Computed values

In2AlPAs2 (Cm), (010) surface, 8.3 Å film by LAK (remark: doubtful: it includes the strain energy of another functional's geometry) -> surface energy 0.7 J/m2
ordered RuGe₀.₅Si₀.₅(001) surface (P2₁), 4.8 Å thin film by LDA (remark: doubtful: it includes the strain energy of another functional's geometry) -> surface energy 2.4 J/m2
ordered Mg₀.₅Hg₀.₅S(112̄0) surface (R3m), 4.1 Å thin film by PET-OMat-S (machine-learned potential) -> surface energy 0.2 J/m2
ordered Hf₀.₅Ti₀.₅Si₂(010) surface (Amm2), 3.6 Å thin film by AM05 (remark: doubtful: it includes the strain energy of another functional's geometry) -> surface energy 2.4 J/m2
orthorhombic SrSnO₃(100) surface (Pnma), 8.7 Å thin film by MACE-MPA-0+D3(BJ) (machine-learned potential) -> surface energy 1.4 J/m2
ordered Zr₀.₅Ti₀.₅N(112̄0) surface (P6̄m2), 7.6 Å thin film by PBEsol -> surface energy 2.8 J/m2
RuAsP (Pmn21), (100) surface, 4.4 Å film by PBEsol -> surface energy 1.8 J/m2
CdSnTe3 (R3m), (11-20) surface, 4.4 Å film by PBEsol (remark: doubtful: it includes the strain energy of another functional's geometry) -> surface energy 0.2 J/m2
BaNiS₂(100) surface (P4/nmm), 10.8 Å thin film by PET-OMat-S (machine-learned potential) -> surface energy 0.6 J/m2
MgHgZnS3 (P3m1), (11-20) surface, 4.0 Å film by PET-MAD-S 1.6 (machine-learned potential) -> surface energy 0.3 J/m2
Sn₄Ge₃(001) surface (C2/m), 12.3 Å thin film by r2SCAN (remark: doubtful: it includes the strain energy of another functional's geometry) -> surface energy 0.2 J/m2
B₂NP(112̄0) surface (R3m), 5.8 Å thin film by PBEsol -> surface energy 0.2 J/m2
Hf₂NiCu(010) surface (Amm2), 9.7 Å thin film by PBEsol -> surface energy 2.1 J/m2
Nb₂CN(112̄0) surface (R3̄m), 7.8 Å thin film by PBEsol -> surface energy 3.0 J/m2
TiNbB2 (Pmn21), (100) surface, 7.7 Å film by PET-MAD-S 1.6 (machine-learned potential) -> surface energy 3.4 J/m2
TiWTe₈(100) surface (P422), 6.4 Å thin film by PBE (remark: doubtful: it includes the strain energy of another functional's geometry) -> surface energy 0.0 J/m2
GaAlNP (Cm), (010) surface, 3.5 Å film by PET-OMAD-S (machine-learned potential) -> surface energy 0.7 J/m2
ZnO (F-43m), (110) surface, 4.9 Å film by Tersoff (force field) -> surface energy 0.7 J/m2
NiRu(112̄0) surface (R3̄m), 7.9 Å thin film by PBE -> surface energy 2.5 J/m2
B₃PAsSb(112̄0) surface (P3m1), 5.1 Å thin film by WC (remark: doubtful: it includes the strain energy of another functional's geometry) -> surface energy 1.5 J/m2
Hf₂Au(001) surface (I4/mmm), 11.5 Å thin film by r2SCAN (remark: doubtful: it includes the strain energy of another functional's geometry) -> surface energy 3.0 J/m2
TaMnSi₄(100) surface (C2/m), 7.8 Å thin film by PBE -> surface energy 1.5 J/m2
L12 TaCo₃(111) surface (Pm3̄m), 10.4 Å thin film by LDA (remark: doubtful: it includes the strain energy of another functional's geometry) -> surface energy 3.2 J/m2
Ge₂N₂O(010) surface (Cmc2₁), 11.7 Å thin film by PBE -> surface energy 1.5 J/m2
LaYO3 (P-3m1), (11-20) surface, 7.6 Å film by PBE (remark: doubtful: it includes the strain energy of another functional's geometry) -> surface energy 1.1 J/m2
w-InN(112̄0) surface, 5.3 Å thin film by PET-MAD-S 1.6 (machine-learned potential) -> surface energy 1.5 J/m2
Hf4TiC5 (C2/m), (100) surface, 9.3 Å film by PBE (remark: doubtful: it includes the strain energy of another functional's geometry) -> surface energy 4.1 J/m2
SnGe₂O₆(001) surface (C2/c), 7.9 Å thin film by PBEsol -> surface energy 1.4 J/m2
NiMoP₂(101̄0) surface (P6₃/mmc), 11.6 Å thin film by PBE -> surface energy 1.6 J/m2
Ti₂RuCu(110) surface (P4/mmm), 8.6 Å thin film by MACE-MPA-0 (machine-learned potential) -> surface energy 1.9 J/m2
Te-I(0001) surface, 11.9 Å thin film by PBE -> surface energy 0.3 J/m2
argutite (GeO₂), (001) slab, 11.6 Å thin film by r2SCAN (remark: doubtful: it includes the strain energy of another functional's geometry) -> surface energy 2.4 J/m2